Calculated properties

Calculations on clean adatom/rest-atom reconstructed Si(111)-(2×2) after uptake of 5.9 HCl/nm² (cell area 1.53 nm²) with rev-vdW-DF2//r²SCAN+rVV10 (remark: a rebuilt layer, which a real surface needn't reach; r2SCAN+rVV10 missed its lab check on level shifts) yield a ΔE_vac vs. the unmodified surface (referenced to the potential deep in the slab) of 0.40 eV.

Calculations on initially bare diamond(100), with symmetric dimers (2×1), after adsorbing 15.8 HF per nm² (cell area 1.01 nm²) with HSE06//r²SCAN+rVV10 (remark: r2SCAN+rVV10 missed its lab check on level shifts; r2SCAN+rVV10's magnetism here may be an artefact) yield a ΔE_vac vs. the unmodified surface (referenced to the potential deep in the slab) of 0.21 eV.

With rev-vdW-DF2//r²SCAN+rVV10, we obtain for a rearranged form of fluorinated hexagonal La2O3(0001), with F, after adsorbing 6.7 HF per nm² (1.20 nm² cell) (remark: a rebuilt layer, which a real surface needn't reach) a ΔE_vac vs. the unmodified surface (referenced to the potential deep in the slab) of -0.10 eV.

With rev-vdW-DF2//r²SCAN+rVV10, we obtain for α-quartz SiO2(10-10) with 7.6 vicinal silanols per nm², after adsorbing 6.1 HF per nm² (cell area 1.31 nm²) a ΔE_vac vs. the unmodified surface (referenced to the potential deep in the slab) of 0.19 eV.